Calculated properties

Within DFT-PBEsol, RbLiPb2S3 (Cm, monoclinic) is found to have a ⟨d⟩ from the Rb site to its 4 NNs of 3.183 Å.